Calculated properties

crystal, symmetry, system, method, remark, result
diamond cubic silicon, -, "complex of substitutional C and substitutional C, overall spin moment 0 μB when the defect charge is 0, 1 μB when it is -1", hybrid DFT (HSE06), "the spin is unsure; may be a broken-symmetry spin state; the pair isn't bound at some charges; such barriers missed their lab check, and real ones can be far lower", Marcus activation energy for hole capture by the defect in charge state -1 0.62 eV
α-cristobalite SiO2(101) with a single-silanol surface concentration of 4.9 × 10¹⁴ cm⁻², -, "reaction O-Zr(NMe2)2(OH)* + H2O → O-Zr(NMe2)(OH)2* + HNMe2 (co-reactant's ligand exchange; following O-H* + Zr(NMe2)4 → O-Zr(NMe2)3* + HNMe2 and then O-Zr(NMe2)3* + H2O → O-Zr(NMe2)2(OH)* + HNMe2; the grafted Zr is bonded to one O and one OH of the surface), slab area 1.63 nm² per cell", r2SCAN+rVV10, -, ΔE_ZPE for the forward barrier from the adsorbed state -0.10 eV; zero-point energy of the transition state relative to that of the isolated reactants 0.00 eV; ΔE_ZPE for reactant adsorption before reaction 0.10 eV; ΔZPE (separated reactants → separated products) 0.05 eV
pristine InP(110), -, "C atom (bonded to 3 H and N; one of 2 alike) of intact adsorbed SiMe3(NMe2), adsorbed at an areal density of 0.68/nm²", r2SCAN+rVV10, -, length of the shortest carbon–hydrogen bond 1.09 angstrom; longest C–H bond 1.10 angstrom; bond length d(C-N) 1.48 angstrom; height above the topmost non-hydrogen atom of the adsorbate-free surface 1.6 angstrom
amorphous In-Ga oxide (In:Ga = 3:1), -, "O atom (bonded to 3 In; to 4 In without the defect; 2.63 Å from the defect) at an O vacancy (charge 0; the missing O was bonded to 4 In; nearest metals In at 1.7 Å, In at 2.2 Å, In at 2.4 Å, In at 2.8 Å and In at 3.3 Å)", DFT (r2SCAN), not checked against measurements; a learned potential made the glass; it may ionize in a larger cell; with the core hole its sign may differ, "initial-state O 1s core-level shift (CLS) from the mean O binding energy in the defect-free film 0.44 eV; O 1s binding energy shift without final-state effects, relative to the same atom in the absence of the defect 0.08 eV"
the gas-phase ligand exchange Nb(CH3)3Cl2 + SiH3N(CH3)2 → Nb(N(CH3)2)(CH3)3Cl + SiH3Cl, -, -, r2SCAN-D4//ωB97X-D3(BJ), not checked against measurements, activation enthalpy at 298 K relative to the separated reactants on the singlet surface 63.2 kJ mol⁻¹
wurtzite aluminum nitride, -, "complex of an Y atom occupying an Al lattice site and a Sc atom occupying an Al lattice site, charge -1, spin 1/2, about C1 symmetry, nucleus: Al with 4 N at 1.85 to 1.90 Å, 5.4 Å from the atom with the most spin", hybrid DFT (HSE06), -, ²⁷Al nuclear quadrupole coupling constant (NQCC) -2.77 MHz; quadrupole asymmetry parameter 0.28; spin density integrated over the atom's Voronoi cell 0.004 electrons; s-projected spin magnetization within the atom's PAW sphere 0.002 electrons; site-projected net spin of p character (PAW sphere) 0.001 electrons
reaction CN* → C* + N* on Al/Co-terminated CoAl(110) precovered with 3.3 I per nm², -, cell cross-section 0.91 nm^2, harmonic transition-state theory on r2SCAN+rVV10//rev-vdW-DF2, the same calculation in rev-vdW-DF2 missed its lab check on clean surfaces' barriers; the slab's lower magnetic state isn't used, "log10 of the rate constant of the forward reaction in s⁻¹ at 200 °C -13.7; log10 of the rate constant of the forward reaction in s⁻¹ at 300 °C -9.2; log10 of the rate constant of the forward reaction in s⁻¹ at 400 °C -6.0; common logarithm of the rate constant of the back reaction in s⁻¹ per site, at 300 °C and unit coverages -6.8"
bare Ta(110), -, "surface Ta atom (bonded to 2 H and 10 Ta, and to C and Si of the adsorbate; 0.2 Å above the adsorbate-free surface's top heavy atom) beside the adsorbed product of the step SiHMe3 → SiMe3* + H*, coverage 0.81 per nm²", RPBE ΔSCF on r2SCAN+rVV10 geometries, "its lab check passed, but had no case like this; the product may have lower forms", Ta 4f7/2 core-level binding energy relative to EF (calibrated against one experimental peak) 22.25 eV; Ta 4f7/2 BE shift from the substrate signal 0.68 eV
zinc-blende GaAs, F-43m, "As on Ga's site next to a vacancy of Ga, charge -2, spin 1/2, about Cs symmetry, nucleus: As with 3 Ga at 2.43 to 2.44 Å, 7.84 Å from the atom with the most spin", hybrid DFT (HSE06), "rough, as it's sensitive to the k-mesh", ⁷⁵As NQCC -37.9 MHz; quadrupole asymmetry parameter 0.09
BaZrO3-based perovskite alloy with 1 Sc on the Zr sublattice and 1 F on the O sublattice per 8 formula units, -, "lowest-energy configuration found, zero stress, space group Pm", r2SCAN+rVV10, not checked against measurements; its symmetry isn't settled, maximum displacement d_max of O from its ideal site 0.15 angstrom; maximum displacement d_max of F from its ideal site 0.09 angstrom
the reaction H2O2* → 2 OH* on Ir(111) precovered with 1.9 (MeCp) per nm², -, 1.61 nm² cell, optB88-vdW//rev-vdW-DF2, the same calculation in rev-vdW-DF2 missed its lab check on clean surfaces' barriers; no saddle was found on the path, peak energy of the proposed reaction pathway with respect to the adsorbed reactant 0.00 eV; maximum energy along the proposed path relative to the separately adsorbed products 2.55 eV
"amorphous Si46N32C26H28 (SiCN:H, [H] = 21 at.%)", -, "reaction Si-C + H2 → Si-H + H-C of one molecule with one Si-C bond, at a representative 1.96 Å Si–C bond, with the attacked Si coordinated by 3 N and 1 C, and the leaving C by 4 Si at 111°, 122° and 127° to that bond", r2SCAN+rVV10, "barely checked against measurements; the glass is a bond-switching model; other bonds change too; this glass's gap and easiest reactions may be those of defects; probably about 0.2 eV too low, to judge by coupled cluster on molecules", saddle-point energy (isolated molecule + pristine glass taken as zero) 2.49 eV; reaction barrier measured from the molecule's most stable state beside the bond 2.39 eV
a-In–Ga–Zn–O with cation ratio In:Ga:Zn = 2:3:1, -, "O atom (bonded to 1 In and 2 Ga; 2.52 Å from the defect) at an O vacancy holding two H (charge +2; as one H on metal and a hydroxyl; the missing O was bonded to 2 In and 1 Ga; nearest metals Ga at 1.8 Å, In at 2.1 Å, In at 2.5 Å, Ga at 2.9 Å and Zn at 3.1 Å)", LAK on r2SCAN geometries, such values missed their lab check; a learned potential made the glass, oxygen-17 quadrupolar coupling C_Q 5.75 MHz
N_O near the a-Al2O3/a-InGaZn4O7 interface, -, "z = 5.2 Å into a-Al2O3 (z = 0 at interface 1), bonding neighbors: 3 Al", HISS, one site in one model; the same calculation in HSE06 missed its lab check, (+1/-1) charge transition level above the VBM of amorphous InGaZn4O7 2.64 eV
hydroxylated m-HfO2(-111) with 2.3 terminal and 2.3 bridging OH groups per nm², -, "reaction O-H* + (O)2Hf(NMe2)2* → (O)3Hf(NMe2)* + HNMe2 (later ligand exchange; following O-H* + Hf(NMe2)4 → O-Hf(NMe2)3* + HNMe2 and then O-H* + O-Hf(NMe2)3* → (O)2Hf(NMe2)2* + HNMe2; the grafted Hf is bonded to four O of the surface), periodic surface cell, 1.31 nm²", r2SCAN+rVV10, "this method missed its lab check on barriers; may be largely strain; the path ends above the lowest product, and the step's own rise may be far lower", "overall activation energy, largest rise from any state to a later one, with desorption included 1.98 eV"
titanium monosilicide, "Pnma, No. 62", "Cu diffusing by the vacancy mechanism, replacing titanium, paired with a titanium vacancy, with b < c < a", RPBE on r2SCAN geometries, the same calculation in r2SCAN missed its lab check, activation energy for diffusion with a frozen-in vacancy concentration 2.69 eV